Relaxed structures from a DFT study of these cases:
- a Ga dangling bond (backed by three N) with Ge in place of the Ga near the interface of Si3N4 on the polar faces of GaN
- a Ga dangling bond (backed by three N) near the interface of Si3N4 on the polar faces of GaN

They can include metastable forms and reference structures, such as a clean host or a free molecule. Learned potentials proposed many of the starting structures, and made any amorphous part.

A periodic cell (Ga74GeH20N146Si50, charge +2), relaxed in r2SCAN:
291
Lattice="11.4786 0 0 -0.4415 11.4701 0 -0.2932 -0.2245 23.9293" pbc="T T T"
H 7.239 10.308 0.029
N 10.157 1.233 0.452
N 0.03 6.63 0.547
N 9.181 4.404 0.692
N 6.991 1.969 0.809
N 3.837 2.715 0.844
N 0.759 3.567 0.843
N 6.126 4.983 0.763
N 2.164 8.861 0.834
N 10.536 9.638 0.787
N 4.3 11.095 0.787
N 1.683 0.436 0.862
N 3.054 5.778 0.877
N 8.301 7.357 0.929
N 5.262 8.082 0.895
N 7.415 10.407 1.018
Ga 8.737 2.501 1.246
Ga 10.131 7.841 1.34
Ga 9.229 10.975 1.314
Ga 6.526 0.275 1.446
Ga 0.398 1.683 1.36
Ga 5.689 3.176 1.404
Ga 10.948 4.878 1.417
Ga 4.752 6.265 1.407
Ga 1.78 7.033 1.359
Ga 0.838 10.183 1.384
Ga 3.374 0.904 1.455
Ga 2.58 4.086 1.462
Ga 7.841 5.562 1.454
Ga 3.915 9.34 1.49
Ga 6.996 8.617 1.556
N 8.794 2.507 3.278
N 10.965 4.837 3.346
N 10.103 7.851 3.311
N 9.218 10.941 3.304
N 6.531 0.2 3.407
N 3.473 0.951 3.415
N 0.352 1.746 3.352
N 5.652 3.265 3.372
N 2.568 4.006 3.414
N 7.872 5.554 3.381
N 4.815 6.322 3.385
N 1.69 7.095 3.353
N 3.908 9.367 3.414
N 0.812 10.126 3.369
N 7 8.616 3.466
Ga 7.009 2 3.948
Ga 1.681 0.453 3.973
Ga 10.085 1.239 3.983
Ga 3.902 2.739 4.017
Ga 0.8 3.517 3.988
Ga 9.206 4.272 3.97
Ga 6.1 5.035 4.012
Ga 3.025 5.814 3.966
Ga -0.054 6.61 4.005
Ga 8.349 7.339 4.008
Ga 2.123 8.864 4.012
Ga 10.526 9.648 3.965
Ga 7.452 10.43 3.998
Ga 4.344 11.158 4.049
Ga 5.228 8.087 4.051
N 7.005 1.99 5.936
N 9.21 4.28 5.936
N 3.023 5.814 5.946
N 10.525 9.651 5.94
N 1.688 0.46 5.976
N 10.089 1.226 5.974
N 3.905 2.748 5.98
N 0.809 3.518 5.969
N 6.113 5.038 5.963
N -0.067 6.593 5.964
N 8.341 7.35 5.96
N 5.225 8.102 5.994
N 2.131 8.879 5.972
N 7.452 10.418 5.963
N 4.344 11.162 6.003
Ga 6.56 0.212 6.591
Ga 3.458 0.971 6.597
Ga 0.377 1.736 6.58
Ga 8.754 2.503 6.567
Ga 5.676 3.252 6.582
Ga 2.59 4.036 6.571
Ga 10.969 4.806 6.562
Ga 7.878 5.562 6.553
Ga 4.785 6.307 6.59
Ga 1.714 7.09 6.582
Ga 10.098 7.881 6.592
Ga 7.001 8.628 6.569
Ga 3.895 9.374 6.606
Ga 0.806 10.143 6.596
Ga 9.21 10.905 6.594
N 8.755 2.505 8.548
N 5.669 3.243 8.545
N 10.981 4.809 8.536
N 7.878 5.571 8.499
N 4.791 6.295 8.547
N 1.719 7.094 8.536
N 6.996 8.633 8.523
N 6.548 0.199 8.568
N 3.457 0.975 8.579
N 0.384 1.737 8.642
N 2.593 4.03 8.555
N 10.107 7.913 8.555
N 3.89 9.364 8.555
N 0.812 10.143 8.597
N 9.213 10.907 8.584
Ga 10.051 1.221 9.117
Ga 0.84 3.567 9.116
Ga 9.194 4.316 9.119
Ga -0.051 6.62 9.129
Ga 8.33 7.359 9.115
Ga 5.234 8.088 9.136
Ga 1.733 0.423 9.171
Ga 6.983 1.982 9.183
Ga 3.91 2.76 9.212
Ga 6.128 5.026 9.153
Ga 3.023 5.818 9.191
Ga 2.142 8.858 9.223
Ga 7.434 10.396 9.19
Ga 4.327 11.138 9.176
Ga 10.542 9.675 9.288
N 9.199 4.342 11.046
N 8.344 7.379 11.033
N 6.142 4.986 11.109
N 3 5.799 11.142
N -0.05 6.628 11.053
N 5.241 8.057 11.077
N 4.259 11.106 11.12
N 10.123 1.249 11.192
N 7.014 1.959 11.158
N 3.907 2.754 11.173
N 2.138 8.849 11.185
N 7.438 10.41 11.167
N 1.67 0.466 11.315
N 0.827 3.5 11.26
N 10.555 9.742 11.336
Ge 0.383 1.74 11.424
Ga 6.473 0.159 11.727
Ga 8.752 2.599 11.717
Ga 10.925 4.899 11.669
Ga 7.861 5.635 11.725
Ga 4.802 6.261 11.71
Ga 10.085 7.882 11.738
Ga 6.996 8.586 11.708
Ga 5.686 3.224 11.788
Ga 1.68 7.052 11.826
Ga 3.931 9.287 11.769
Ga 3.524 0.983 11.9
Ga 2.668 4.064 11.948
Ga 9.122 10.946 11.939
Ga 0.901 10.04 12.074
H 3.633 1.088 13.464
N 6.109 0.021 13.556
N 8.999 2.938 13.551
N 10.805 5.196 13.587
N 8.09 5.767 13.634
N 5.02 6.106 13.601
N 10.001 7.813 13.629
N 6.99 8.28 13.591
N 1.407 7.124 13.738
N 4.06 8.686 13.747
N 2.967 4.28 13.8
N 9.048 -0.026 13.935
N 5.592 3.13 13.874
H -0.007 4.518 14.002
N 1.558 9.804 13.961
H 6.561 3.39 14.098
Si 9.164 4.572 14.093
H 4.26 9.618 14.145
Si 8.404 7.417 14.161
Si 5.501 7.614 14.204
Si -0.211 6.836 14.278
Si 4.572 4.656 14.37
H 0.516 2.559 14.543
Si 2.391 8.323 14.495
H 9.332 10.946 14.514
Si 5.639 1.339 14.621
Si 6.967 11.16 14.624
Si 8.855 1.71 14.726
N 0.561 3.39 15.12
N 7.288 1.366 15.292
Si 2.186 3.908 15.27
Si 0.887 10.587 15.26
N 1.503 0.807 15.458
N 10.667 10.626 15.687
N 3.369 2.731 15.836
N 9.213 4.31 15.751
N 4.665 0.459 15.901
N 10.122 1.825 15.9
N 5.695 7.645 15.908
N 8.472 7.853 15.86
N 6.593 10.165 15.927
N -0.386 6.781 16.017
N 4.711 4.826 16.092
Si 10.63 3.45 16.178
N 2.803 8.037 16.173
Si -0.106 0.781 16.308
Si 3.015 1.17 16.264
H 9.039 5.086 16.378
N 1.953 5.254 16.384
Si 7.042 8.579 16.455
Si 9.805 7.573 16.91
Si 4.377 7.919 16.91
N 1.3 10.037 16.893
Si 5.277 10.858 16.933
Si 4.535 3.332 16.987
H 6.447 2.079 17.096
Si 3.444 5.388 17.209
Si 0.505 5.746 17.162
Si -0.357 10.178 17.314
N 4.248 9.572 17.526
N 11.091 4.196 17.612
Si 2.514 9.165 17.614
N 5.692 2.356 17.726
H 6.816 6.032 17.838
N 2.573 1.345 17.905
N 10.309 8.899 17.949
N -0.14 0.299 18.012
N 9.401 6.415 18.09
N 4.062 6.69 18.104
N 6.849 0.113 18.178
N 3.482 3.99 18.19
N 7.086 8.76 18.16
H 2.072 0.588 18.346
N 0.609 6.739 18.59
H 8.713 2.132 18.729
Si 7.928 5.975 18.802
Si 2.668 2.715 18.934
Si 7.37 10.353 18.892
N 9.653 2.193 19.11
Si 10.065 3.873 19.057
Si 5.898 1.265 19.165
N 8.359 4.41 19.341
N 2.105 8.844 19.337
Si 10.362 0.672 19.433
Si 10.57 6.499 19.38
N 8.98 10.661 19.505
Si 6.504 8.113 19.73
Si 10.108 9.283 19.657
Si 4.28 6.264 19.835
Si 1.608 7.258 19.948
N 4.974 -0.088 19.955
N 1.308 3.014 19.973
N 3.836 2.273 20.092
N 10.937 4.963 20.076
N 5.428 4.886 20.164
N 2.568 5.849 20.274
N 7.5 6.847 20.252
N 9.898 7.756 20.322
N 4.894 7.912 20.276
N 6.641 9.743 20.326
N 6.407 2.459 20.377
Si 7.118 4.024 20.444
N 2.141 0.311 20.504
Si 1.132 4.642 20.62
N -0.029 9.879 20.605
Si 1.716 10.056 20.592
Si 3.775 0.723 20.799
Si 4.897 3.352 20.755
Si 4.78 9.722 20.814
N 10.988 0.925 21.142
Si 1.129 1.586 21.062
H -0.39 10.69 21.125
Si 8.694 7.36 21.479
H 0.165 8.223 21.523
N 0.706 7.359 21.562
N 3.134 9.868 21.684
Si 7.26 10.084 21.927
N 8.363 0.276 22.151
N 7.361 4.296 22.18
N 0.777 4.821 22.328
N 8.207 8.735 22.328
N 4.509 3.628 22.41
N 9.549 6.016 22.367
N 5.528 10.136 22.414
H 7.558 0.822 22.479
N 4.075 0.933 22.474
Si 9.8 1.253 22.504
N 1.672 2.289 22.546
N 10.118 3.027 22.526
H 5.486 6.116 22.561
Si -0.161 6.23 22.651
Si 8.967 4.39 22.84
Si 5.78 4.719 22.939
Si 3.425 2.399 23.05
Si 0.378 3.345 23.047
Si 4.049 10.822 22.964
H 1.93 8.637 23.741
H 10.172 9.399 23.695
H 7.951 7.291 23.847
H 5.009 7.916 23.804

A periodic cell (Ga74GeH20N146Si50, charge +1, net moment 1 μB), relaxed in r2SCAN:
291
Lattice="11.4786 0 0 -0.4415 11.4701 0 -0.2932 -0.2245 23.9293" pbc="T T T"
H 7.242 10.305 0.024
N 10.159 1.232 0.446
N 0.032 6.63 0.543
N 9.182 4.405 0.686
N 1.685 0.435 0.847
N 6.992 1.967 0.801
N 3.838 2.715 0.839
N 0.761 3.567 0.837
N 6.129 4.981 0.762
N 2.167 8.859 0.831
N 10.538 9.637 0.783
N 4.302 11.093 0.782
N 3.056 5.778 0.867
N 8.303 7.357 0.927
N 5.264 8.081 0.894
N 7.416 10.406 1.013
Ga 8.737 2.5 1.248
Ga 10.134 7.841 1.344
Ga 9.231 10.974 1.314
Ga 6.528 0.275 1.447
Ga 0.401 1.681 1.357
Ga 5.691 3.174 1.406
Ga 10.949 4.877 1.416
Ga 4.752 6.264 1.409
Ga 1.783 7.032 1.361
Ga 0.84 10.184 1.384
Ga 3.373 0.903 1.453
Ga 2.583 4.087 1.461
Ga 7.844 5.562 1.456
Ga 3.917 9.34 1.491
Ga 6.998 8.616 1.558
N 0.355 1.745 3.34
N 8.796 2.507 3.271
N 10.966 4.836 3.34
N 10.105 7.85 3.311
N 9.22 10.94 3.299
N 6.533 0.2 3.404
N 3.474 0.951 3.407
N 5.654 3.263 3.37
N 2.571 4.005 3.408
N 7.875 5.552 3.38
N 4.815 6.321 3.384
N 1.692 7.093 3.352
N 3.909 9.367 3.413
N 0.814 10.125 3.362
N 7.002 8.616 3.465
Ga 1.682 0.453 3.978
Ga 10.089 1.239 3.985
Ga 7.013 1.999 3.955
Ga 3.902 2.737 4.023
Ga 0.803 3.514 3.99
Ga 9.21 4.27 3.977
Ga 6.102 5.034 4.015
Ga 3.025 5.811 3.975
Ga -0.052 6.607 4.01
Ga 8.351 7.338 4.012
Ga 2.122 8.865 4.016
Ga 10.53 9.65 3.971
Ga 7.456 10.43 4.003
Ga 5.229 8.086 4.054
Ga 4.344 11.16 4.052
N 7.009 1.991 5.935
N 9.214 4.277 5.936
N 3.023 5.811 5.947
N 10.528 9.652 5.939
N 1.689 0.46 5.961
N 10.092 1.226 5.958
N 3.904 2.746 5.98
N 0.81 3.517 5.954
N 6.115 5.037 5.962
N -0.066 6.588 5.963
N 8.344 7.348 5.958
N 5.227 8.101 5.992
N 2.13 8.881 5.971
N 7.455 10.419 5.962
N 4.343 11.164 6.002
Ga 6.56 0.212 6.595
Ga 3.448 0.97 6.612
Ga 0.379 1.736 6.597
Ga 8.764 2.496 6.581
Ga 5.676 3.249 6.586
Ga 2.582 4.03 6.587
Ga 10.978 4.796 6.577
Ga 7.883 5.558 6.557
Ga 4.785 6.305 6.594
Ga 1.714 7.09 6.586
Ga 10.102 7.882 6.596
Ga 7.004 8.629 6.572
Ga 3.895 9.375 6.608
Ga 0.809 10.153 6.611
Ga 9.215 10.914 6.606
N 5.671 3.24 8.544
N 10.992 4.797 8.541
N 7.882 5.569 8.499
N 4.791 6.294 8.546
N 1.719 7.096 8.534
N 6.999 8.634 8.521
N 6.547 0.198 8.564
N 3.443 0.973 8.582
N 0.389 1.735 8.588
N 8.767 2.497 8.55
N 2.582 4.024 8.558
N 10.111 7.91 8.552
N 3.892 9.363 8.552
N 0.816 10.157 8.599
N 9.218 10.918 8.584
Ga 9.204 4.309 9.122
Ga -0.05 6.609 9.13
Ga 8.334 7.359 9.116
Ga 5.235 8.088 9.136
Ga 1.702 0.453 9.243
Ga 10.096 1.233 9.173
Ga 6.994 1.981 9.183
Ga 3.905 2.757 9.211
Ga 0.834 3.523 9.188
Ga 6.13 5.023 9.152
Ga 3.017 5.81 9.191
Ga 2.137 8.865 9.219
Ga 7.442 10.402 9.186
Ga 4.318 11.144 9.173
Ga 10.546 9.68 9.284
N 9.202 4.342 11.049
N 8.346 7.38 11.033
N 6.144 4.987 11.106
N 3.002 5.803 11.14
N -0.052 6.63 11.053
N 5.245 8.055 11.075
N 4.263 11.104 11.114
N 10.131 1.255 11.174
N 7.011 1.96 11.156
N 3.905 2.758 11.17
N 0.827 3.496 11.236
N 2.142 8.848 11.18
N 7.437 10.408 11.16
N 1.674 0.47 11.289
N 10.556 9.742 11.327
Ga 6.473 0.159 11.717
Ga 8.77 2.581 11.703
Ga 10.949 4.881 11.656
Ga 7.869 5.63 11.717
Ga 4.801 6.257 11.703
Ga 10.09 7.889 11.732
Ga 7 8.589 11.702
Ga 5.681 3.222 11.777
Ga 1.679 7.056 11.818
Ga 3.932 9.287 11.757
Ga 3.503 0.977 11.881
Ge 0.37 1.74 11.86
Ga 2.636 4.06 11.928
Ga 9.129 10.977 11.9
Ga 0.915 10.079 12.039
N 6.104 0.007 13.548
H 3.691 1.103 13.452
N 8.979 2.941 13.548
N 10.801 5.197 13.582
N 8.086 5.77 13.631
N 5.016 6.102 13.597
N 10 7.815 13.627
N 6.987 8.28 13.589
N 1.405 7.124 13.736
N 4.06 8.682 13.742
N 2.958 4.275 13.793
N 9.037 -0.019 13.93
N 5.585 3.129 13.867
H -0.009 4.527 14
N 1.562 9.807 13.956
H 6.555 3.385 14.092
Si 9.159 4.571 14.082
H 4.262 9.617 14.133
Si 8.403 7.416 14.152
Si 5.498 7.61 14.195
Si -0.214 6.835 14.268
Si 4.563 4.65 14.358
H 0.477 2.606 14.48
Si 2.387 8.328 14.484
H 9.325 10.951 14.496
Si 5.619 1.331 14.596
Si 6.962 11.162 14.616
Si 8.844 1.708 14.715
N 0.554 3.386 15.127
N 7.272 1.366 15.282
Si 2.179 3.901 15.261
Si 0.888 10.588 15.251
N 1.506 0.804 15.467
N 9.209 4.315 15.745
N 10.666 10.629 15.68
N 3.366 2.729 15.835
N 4.659 0.454 15.897
N 10.108 1.825 15.9
N 5.694 7.643 15.904
N 8.47 7.853 15.855
N 6.591 10.165 15.923
N -0.387 6.781 16.012
N 4.707 4.824 16.084
Si 10.62 3.449 16.17
N 2.802 8.036 16.168
Si -0.108 0.787 16.291
Si 3.013 1.168 16.263
H 9.043 5.097 16.365
N 1.95 5.248 16.383
Si 7.039 8.579 16.445
Si 9.805 7.574 16.901
Si 4.375 7.918 16.902
N 1.296 10.034 16.89
Si 5.273 10.857 16.922
Si 4.534 3.331 16.979
H 6.434 2.066 17.077
Si 3.443 5.385 17.2
Si 0.502 5.745 17.153
Si -0.36 10.183 17.304
N 4.248 9.57 17.524
N 11.083 4.196 17.607
Si 2.512 9.163 17.605
N 5.691 2.353 17.718
H 6.814 6.034 17.835
N 2.578 1.343 17.908
N 10.308 8.902 17.942
N -0.143 0.303 18.004
N 9.399 6.419 18.085
N 4.061 6.688 18.098
N 6.851 0.112 18.172
N 3.486 3.99 18.188
N 7.086 8.759 18.154
H 2.061 0.592 18.339
N 0.607 6.737 18.585
H 8.728 2.129 18.684
Si 7.927 5.978 18.795
Si 2.668 2.717 18.93
Si 7.37 10.352 18.884
N 9.648 2.194 19.112
Si 10.063 3.874 19.051
Si 5.904 1.265 19.155
N 8.357 4.412 19.334
N 2.105 8.843 19.332
Si 10.362 0.673 19.424
Si 10.569 6.5 19.373
N 8.98 10.661 19.501
Si 10.11 9.285 19.648
Si 6.503 8.114 19.722
Si 4.278 6.265 19.826
Si 1.607 7.258 19.942
N 4.975 -0.082 19.95
N 1.302 3.016 19.965
N 3.825 2.28 20.099
N 10.932 4.964 20.071
N 5.428 4.889 20.16
N 7.5 6.849 20.247
N 2.567 5.849 20.27
N 9.899 7.758 20.317
N 4.894 7.913 20.27
N 6.641 9.744 20.32
N 6.404 2.461 20.369
Si 7.117 4.026 20.438
N 2.141 0.311 20.502
Si 1.129 4.643 20.613
N -0.029 9.879 20.599
Si 1.717 10.055 20.585
Si 3.775 0.727 20.795
Si 4.896 3.355 20.751
Si 4.78 9.724 20.807
N 10.988 0.927 21.136
Si 1.129 1.588 21.056
H -0.389 10.691 21.118
Si 8.695 7.361 21.473
H 0.165 8.224 21.519
N 0.705 7.359 21.559
N 3.136 9.868 21.678
Si 7.26 10.085 21.92
N 8.363 0.277 22.147
N 7.362 4.295 22.174
N 0.775 4.822 22.322
N 8.206 8.737 22.322
N 4.513 3.629 22.408
N 9.549 6.018 22.362
N 5.529 10.137 22.407
H 7.56 0.819 22.489
N 4.076 0.933 22.471
Si 9.802 1.253 22.501
N 1.674 2.292 22.539
N 10.12 3.027 22.52
H 5.49 6.115 22.559
Si -0.161 6.231 22.649
Si 8.968 4.39 22.837
Si 5.783 4.718 22.939
Si 3.427 2.399 23.046
Si 0.38 3.346 23.043
Si 4.05 10.822 22.96
H 1.932 8.634 23.738
H 10.174 9.397 23.691
H 7.955 7.289 23.846
H 5.011 7.914 23.804

A periodic cell (Ga74GeH20N146Si50, charge +2), relaxed in HSE06:
291
Lattice="11.4786 0 0 -0.4415 11.4701 0 -0.2932 -0.2245 23.9293" pbc="T T T"
H 7.244 10.305 0.03
N 10.159 1.233 0.453
N 0.027 6.63 0.541
N 9.182 4.405 0.688
N 6.993 1.968 0.83
N 3.838 2.715 0.841
N 0.76 3.567 0.84
N 6.127 4.983 0.759
N 2.164 8.862 0.841
N 10.536 9.639 0.797
N 4.303 11.091 0.78
N 1.683 0.437 0.884
N 3.053 5.778 0.898
N 8.303 7.359 0.93
N 5.264 8.082 0.902
N 7.416 10.405 1.018
Ga 8.74 2.502 1.248
Ga 10.131 7.841 1.344
Ga 9.228 10.975 1.318
Ga 6.527 0.271 1.447
Ga 0.398 1.686 1.362
Ga 5.689 3.179 1.404
Ga 10.95 4.879 1.412
Ga 7.842 5.564 1.45
Ga 4.754 6.265 1.41
Ga 1.777 7.034 1.361
Ga 0.838 10.183 1.395
Ga 3.379 0.904 1.454
Ga 2.579 4.082 1.464
Ga 3.916 9.34 1.492
Ga 6.998 8.616 1.561
N 8.797 2.507 3.281
N 10.966 4.836 3.343
N 10.103 7.85 3.315
N 9.217 10.942 3.309
N 6.532 0.197 3.409
N 3.476 0.95 3.416
N 0.351 1.747 3.356
N 5.653 3.266 3.373
N 2.567 4.003 3.417
N 7.873 5.553 3.379
N 4.817 6.322 3.389
N 1.689 7.095 3.356
N 3.909 9.367 3.417
N 0.812 10.125 3.379
N 7.002 8.616 3.47
Ga 7.009 1.999 3.944
Ga 1.682 0.454 3.972
Ga 10.086 1.239 3.987
Ga 3.903 2.738 4.018
Ga 0.8 3.517 3.99
Ga 9.207 4.273 3.97
Ga 6.101 5.034 4.013
Ga 3.025 5.813 3.962
Ga -0.054 6.609 4.007
Ga 8.349 7.337 4.01
Ga 2.124 8.863 4.015
Ga 10.526 9.647 3.969
Ga 7.453 10.429 4.002
Ga 5.229 8.086 4.053
Ga 4.346 11.157 4.051
N 7.005 1.989 5.934
N 9.21 4.28 5.936
N 3.023 5.813 5.944
N 10.525 9.649 5.943
N 1.688 0.46 5.981
N 10.09 1.225 5.98
N 3.906 2.746 5.981
N 0.808 3.517 5.974
N 6.114 5.037 5.964
N -0.067 6.591 5.965
N 8.342 7.348 5.962
N 5.226 8.1 5.996
N 2.132 8.877 5.975
N 7.453 10.416 5.966
N 4.346 11.16 6.005
Ga 6.561 0.211 6.591
Ga 3.46 0.97 6.597
Ga 0.378 1.735 6.582
Ga 8.752 2.503 6.566
Ga 5.677 3.25 6.58
Ga 2.592 4.035 6.569
Ga 10.968 4.806 6.563
Ga 7.878 5.561 6.554
Ga 4.785 6.306 6.589
Ga 1.714 7.088 6.582
Ga 10.098 7.88 6.594
Ga 7.001 8.626 6.571
Ga 3.896 9.372 6.607
Ga 0.806 10.14 6.595
Ga 9.21 10.903 6.596
N 8.753 2.505 8.546
N 5.669 3.242 8.545
N 10.98 4.809 8.536
N 7.878 5.569 8.501
N 4.791 6.294 8.547
N 1.718 7.091 8.537
N 6.996 8.632 8.526
N 6.551 0.197 8.569
N 3.46 0.972 8.578
N 2.595 4.029 8.552
N 10.107 7.911 8.557
N 3.891 9.361 8.557
N 0.811 10.138 8.595
N 9.212 10.904 8.585
N 0.385 1.736 8.666
Ga 10.043 1.218 9.115
Ga 0.843 3.575 9.114
Ga 9.194 4.314 9.119
Ga -0.052 6.619 9.131
Ga 8.33 7.357 9.117
Ga 5.235 8.085 9.138
Ga 1.741 0.414 9.17
Ga 6.982 1.981 9.183
Ga 3.911 2.758 9.21
Ga 6.128 5.024 9.153
Ga 3.024 5.817 9.192
Ga 2.142 8.854 9.221
Ga 7.434 10.393 9.192
Ga 4.33 11.136 9.177
Ga 10.542 9.672 9.288
N 9.2 4.339 11.047
N 8.343 7.377 11.035
N 6.142 4.982 11.11
N 2.999 5.797 11.143
N -0.051 6.625 11.055
N 5.241 8.053 11.079
N 4.262 11.101 11.121
N 10.124 1.248 11.187
N 7.014 1.959 11.158
N 3.907 2.753 11.172
N 2.137 8.848 11.184
N 7.439 10.407 11.171
N 1.668 0.466 11.303
N 0.826 3.497 11.251
N 10.554 9.742 11.338
Ge 0.385 1.738 11.362
Ga 6.474 0.159 11.729
Ga 8.753 2.597 11.717
Ga 10.926 4.894 11.668
Ga 7.862 5.631 11.725
Ga 4.803 6.256 11.713
Ga 10.083 7.878 11.74
Ga 6.996 8.582 11.711
Ga 5.684 3.222 11.788
Ga 1.678 7.051 11.826
Ga 3.929 9.281 11.766
Ga 3.523 0.979 11.893
Ga 2.667 4.061 11.946
Ga 9.122 10.949 11.936
Ga 0.901 10.04 12.07
H 3.626 1.084 13.463
N 6.113 0.036 13.56
N 8.998 2.936 13.55
N 10.81 5.19 13.588
N 8.094 5.76 13.633
N 5.022 6.095 13.603
N 9.996 7.803 13.629
N 6.986 8.268 13.593
N 1.399 7.13 13.738
N 4.056 8.678 13.745
N 2.963 4.281 13.802
N 9.046 -0.017 13.94
N 5.587 3.125 13.88
H -0.008 4.513 14.006
N 1.555 9.806 13.961
H 6.553 3.388 14.103
Si 9.17 4.568 14.089
H 4.261 9.605 14.145
Si 8.4 7.407 14.163
Si 5.497 7.604 14.203
Si -0.216 6.832 14.278
Si 4.564 4.649 14.374
Si 2.387 8.326 14.495
H 9.328 10.958 14.519
Si 5.641 1.348 14.627
H 0.534 2.545 14.571
Si 6.966 11.173 14.629
Si 8.858 1.716 14.73
N 0.567 3.389 15.127
N 7.29 1.372 15.298
Si 2.188 3.916 15.276
Si 0.892 10.588 15.264
N 1.507 0.808 15.465
N 9.218 4.304 15.746
N 10.673 10.632 15.687
N 3.369 2.737 15.836
N 4.667 0.47 15.902
N 10.132 1.827 15.897
N 5.693 7.645 15.907
N 8.468 7.849 15.86
N 6.591 10.169 15.925
N -0.393 6.777 16.015
N 4.699 4.827 16.095
Si 10.634 3.451 16.176
N 2.802 8.039 16.173
Si -0.098 0.782 16.31
Si 3.018 1.176 16.267
H 9.04 5.076 16.375
N 1.947 5.257 16.392
Si 7.038 8.582 16.449
Si 9.803 7.57 16.908
Si 4.377 7.923 16.908
N 1.299 10.037 16.892
Si 5.277 10.863 16.931
Si 4.528 3.334 16.991
H 6.433 2.07 17.095
Si 3.438 5.391 17.212
Si 0.494 5.747 17.163
Si -0.357 10.18 17.312
N 4.245 9.575 17.516
N 11.084 4.203 17.611
Si 2.515 9.164 17.608
N 5.68 2.351 17.724
H 6.817 6.04 17.843
N 2.57 1.355 17.904
N 10.306 8.899 17.943
N -0.139 0.299 18.011
N 9.405 6.413 18.091
N 4.059 6.695 18.103
N 6.837 0.117 18.177
N 3.483 3.995 18.197
N 7.081 8.766 18.155
H 2.069 0.598 18.343
N 0.605 6.743 18.586
H 8.707 2.144 18.777
Si 7.931 5.98 18.804
Si 2.674 2.716 18.939
Si 7.363 10.359 18.885
N 9.664 2.201 19.109
Si 10.067 3.882 19.055
Si 5.882 1.273 19.164
N 8.362 4.416 19.345
N 2.108 8.844 19.33
Si 10.366 0.676 19.432
Si 10.572 6.505 19.382
N 8.977 10.666 19.495
Si 10.105 9.289 19.646
Si 6.504 8.117 19.724
Si 4.279 6.269 19.83
Si 1.605 7.259 19.939
N 4.976 -0.089 19.955
N 1.318 3.022 19.979
N 3.849 2.263 20.084
N 10.942 4.968 20.074
N 5.427 4.891 20.173
N 7.498 6.85 20.25
N 2.567 5.855 20.269
N 9.893 7.764 20.319
N 4.895 7.917 20.269
N 6.642 9.745 20.321
N 6.408 2.469 20.369
Si 7.114 4.037 20.443
N 2.139 0.315 20.497
Si 1.136 4.651 20.618
N -0.027 9.883 20.587
Si 1.718 10.058 20.578
Si 3.774 0.714 20.801
Si 4.901 3.35 20.754
Si 4.783 9.728 20.807
N 10.992 0.926 21.143
Si 1.133 1.592 21.06
H -0.385 10.693 21.108
N 0.695 7.354 21.544
Si 8.69 7.363 21.474
H 0.149 8.214 21.495
N 3.138 9.882 21.671
Si 7.263 10.082 21.92
N 8.373 0.27 22.154
N 7.361 4.298 22.178
N 0.776 4.823 22.326
N 8.199 8.732 22.327
N 4.51 3.623 22.408
N 9.546 6.017 22.361
N 5.53 10.139 22.405
H 7.565 0.821 22.461
N 4.071 0.932 22.475
Si 9.806 1.251 22.508
N 1.673 2.291 22.546
N 10.12 3.025 22.529
H 5.477 6.112 22.558
Si -0.168 6.227 22.641
Si 8.968 4.39 22.839
Si 5.78 4.716 22.934
Si 3.424 2.399 23.048
Si 0.377 3.346 23.044
Si 4.053 10.823 22.957
H 10.176 9.401 23.707
H 5.013 7.914 23.814
H 1.926 8.642 23.75
H 7.957 7.299 23.851
